DFT results

Sr2CuGaO3S (space group P4/nmm), (100) surface, 5.8 Å film / HSE12 (remark: doubtful: it includes the strain energy of another functional's geometry) / surface energy 1.0 J/m2
IrSb2Sc6 (space group P-62m, No. 189), (10-10) surface plane, 13.2 Å film / r²SCAN+SOC (remark: doubtful: it includes the strain energy of another functional's geometry) / surface energy 1.0 J/m2
CaZnAsH (space group R-3m), (11-20) surface, 4.1 Å film / r²SCAN / surface energy 0.6 J/m2
Bi2SbTe (space group R-3m), (11-20) surface, 11.5 Å film / LDA / surface energy 0.4 J/m2
CoY3 (space group Pnma, No. 62), (001) surface plane, 9.3 Å film / r²SCAN / surface energy 1.2 J/m2
La2SiZn (space group P21/m, No. 11), (010) surface plane, 10.3 Å film / PBEsol / surface energy 1.1 J/m2
NaCaClBr2 (space group Cmcm), (100) surface, 4.1 Å film / WC (remark: doubtful: it includes the strain energy of another functional's geometry) / surface energy 0.3 J/m2
Pd8SbZn2 (space group C2/m, No. 12), (110) surface plane, 7.7 Å film / r²SCAN+SOC (remark: doubtful: it includes the strain energy of another functional's geometry) / surface energy 1.5 J/m2